Computed values

Calculations on nitrogen incorporated on the oxygen sublattice next to aluminum incorporated on the zirconium sublattice in monoclinic ZrO2 (P21/c, no. 14) (charge +3, spin 1/2, on the O site with 3 Zr at a mean 2.09 Å, about C1 symmetry, nucleus: Zr with 7 O at 2.07 to 2.31 Å, 3.23 Å from the atom with the most spin) with r²SCAN on HSE06 geometries yield an e²qQ/h (⁹¹Zr) of -44.2 MHz and a local spin population from Voronoi analysis of 0.013 electrons.